First-principles data

* Nb2WMo2 (R-3m), -1% biaxial strain in the (0001) plane: PET-OMAD-S (machine-learned potential) strain energy per atom 2.643 meV atom⁻¹, average in-plane stress (tensile positive) -2.612 GPa
* ordered Ge0.75Si0.25 (No. 12), -3% biaxial strain in the (001) plane: PBEsol strain energy per atom 20.23 meV atom⁻¹, average in-plane stress (tensile positive) -5.050 GPa
* tetragonal LaOCl (P4/nmm), +3% biaxial strain in the (001) plane, other dimensions held: PBEsol strain energy per atom 18.88 meV atom⁻¹, average in-plane stress (tensile positive) 5.051 GPa
* ordered Pb3P0.5As1.5 (No. 166), +1.5% biaxial strain in the (0001) plane: PBEsol strain energy per atom 1.578 meV atom⁻¹, average in-plane stress (tensile positive) 0.592 GPa
* InGa5P3As3 (No. 8), -2.25% biaxial strain in the (001) plane: GFN1-xTB (tight binding) strain energy per atom 8.919 meV atom⁻¹, average in-plane stress (tensile positive) -2.788 GPa
* SnBiSbTe4, sheet, +3% uniaxial strain in its plane, at right angles to a shortest lattice vector, other dimensions held: PET-OMat-S (machine-learned potential) strain energy per atom 4.068 meV atom⁻¹, uniaxial stress (tension positive) 1.759 N/m
* MgZn2In2O6 (R3m), +2.4% biaxial strain in the (0001) plane: MACE-MPA-0+D3(BJ) (machine-learned potential) strain energy per atom 12.12 meV atom⁻¹, average in-plane stress (tensile positive) 5.919 GPa
* tin selenide (SnSe2), nanosheet, -1.2% uniaxial strain in its plane, at right angles to a shortest lattice vector: PET-OMat-S (machine-learned potential) strain energy per atom 1.000 meV atom⁻¹, uniaxial stress (tension positive) -0.625 N/m
* GaSBr (Pmmn), -3.6% uniaxial strain along [010], other dimensions held: SevenNet-0+D3(BJ) (machine-learned potential) strain energy per atom 6.798 meV atom⁻¹, applied uniaxial stress (σ > 0 for tension) -2.642 GPa
* ordered Si1.5Ge1.5N4 (No. 9), +3.6% shear strain between [001] and [010]: r²SCAN+rVV10 strain energy per atom 5.325 meV atom⁻¹, shear stress τ 4.185 GPa
* barium hafnium titanium oxide (Ba3HfTi2O9) (No. 123), +4.5% shear strain between [100] and [001]: SevenNet-l3i5 (machine-learned potential) strain energy per atom 2.526 meV atom⁻¹, shear stress τ 4.461 GPa
* sodium silver selenide (NaAgSe) (No. 129), +0.75% biaxial strain in the (001) plane: PBE+D3(BJ) strain energy per atom 0.470 meV atom⁻¹, average in-plane stress (tensile positive) 0.501 GPa
* yttrium scandium indium nitride (YSc2In2N5) (No. 71), +1.6% biaxial strain in the (001) plane, other dimensions held: MACE-MPA-0+D3(BJ) (machine-learned potential) strain energy per atom 8.936 meV atom⁻¹, average in-plane stress (tensile positive) 6.958 GPa
* ordered W0.5Mo0.5S2 (No. 187), -1% biaxial strain in the (0001) plane: PBE+D3(BJ) strain energy per atom 3.319 meV atom⁻¹, average in-plane stress (tensile positive) -2.971 GPa
* ordered Sn0.25Ge0.625Si0.125 (No. 156), +2.25% uniaxial strain along [0001], other dimensions held: GFN1-xTB (tight binding) strain energy per atom 4.960 meV atom⁻¹, applied uniaxial stress (σ > 0 for tension) 2.650 GPa
* ordered Sn0.5Si0.5O2 (No. 4), +0.75% uniaxial strain along [001]: MACE-MPA-0 (machine-learned potential) strain energy per atom 0.113 meV atom⁻¹, applied uniaxial stress (σ > 0 for tension) 0.265 GPa
* Hf2PtS5Se, sheet, +2% uniaxial strain in its plane, at right angles to a shortest lattice vector, other dimensions held: MACE-MPA-0 (machine-learned potential) strain energy per atom 2.335 meV atom⁻¹, uniaxial stress (tension positive) 1.004 N/m
* titanium molybdenum phosphide (TiMoP) (No. 31), +2.4% biaxial strain in the (001) plane, other dimensions held: PET-MAD-S 1.6 (machine-learned potential) strain energy per atom 18.70 meV atom⁻¹, average in-plane stress (tensile positive) 9.891 GPa
* rubidium tin oxide (Rb4SnO4) (No. 2), +3% uniaxial strain along [100], other dimensions held: PBE strain energy per atom 2.437 meV atom⁻¹, applied uniaxial stress (σ > 0 for tension) 1.167 GPa
* ZrGe3O8 (C222), -1% biaxial strain in the (100) plane: PBE strain energy per atom 1.613 meV atom⁻¹, average in-plane stress (tensile positive) -2.161 GPa
* anatase TiO2 (I41/amd), -2.4% uniaxial strain along [001]: GFN1-xTB (tight binding) strain energy per atom 1.359 meV atom⁻¹, applied uniaxial stress (σ > 0 for tension) -1.805 GPa
* potassium tin phosphide (KSn3P3) (No. 62), -1.2% uniaxial strain along [010]: PBE (remark: doubtful) strain energy per atom 0.849 meV atom⁻¹
* body-centered tetragonal Sn (No. 139), -3.6% uniaxial strain along [100]: MACE-MPA-0 (machine-learned potential) strain energy per atom -2.559 meV atom⁻¹, applied uniaxial stress (σ > 0 for tension) 0.660 GPa
* Nb2MoWS8, sheet, -1% biaxial strain in its plane: PBE strain energy per atom 3.050 meV atom⁻¹, average in-plane stress σ2D (+ tensile, − compressive) -1.584 N/m
* Ga2PAs (P3m1), +2.4% biaxial strain in the (0001) plane, other dimensions held: PBEsol strain energy per atom 13.42 meV atom⁻¹, average in-plane stress (tensile positive) 4.157 GPa
* zinc-blende GaAs, +2% uniaxial strain along [111]: bond-order (force field) strain energy per atom 3.328 meV atom⁻¹, applied uniaxial stress (σ > 0 for tension) 2.358 GPa
* Co3NiGe4 (R3), +1.6% biaxial strain in the (0001) plane: PBEsol strain energy per atom 5.868 meV atom⁻¹, average in-plane stress (tensile positive) 4.734 GPa
* Mg2ZnO3 (I4/mmm), -1.6% uniaxial strain along [100]: LDA strain energy per atom 2.327 meV atom⁻¹, applied uniaxial stress (σ > 0 for tension) -5.075 GPa
* C36 NbCo2, +2.4% uniaxial strain along [1-100], other dimensions held: MACE-MPA-0 (machine-learned potential) strain energy per atom 7.006 meV atom⁻¹, applied uniaxial stress (σ > 0 for tension) 7.125 GPa
* Ba2Sn (Pnma), +1.5% uniaxial strain along [001]: MACE-MPA-0 (machine-learned potential) strain energy per atom 0.716 meV atom⁻¹, applied uniaxial stress (σ > 0 for tension) 0.351 GPa
* LiNbSO (No. 25), -2.4% uniaxial strain along [100]: MACE-MPA-0 (machine-learned potential) strain energy per atom 3.614 meV atom⁻¹, applied uniaxial stress (σ > 0 for tension) -3.040 GPa
* Sc2AgGeN4 (No. 187), +2.25% shear strain between [0001] and [11-20]: PBEsol strain energy per atom 1.306 meV atom⁻¹, shear stress τ 1.463 GPa